Computed values

Calculations on Pb4SSe3 (No. 187) with DFT (LDA) yield a hole mass (harmonic mean over directions) of 0.245 m_e.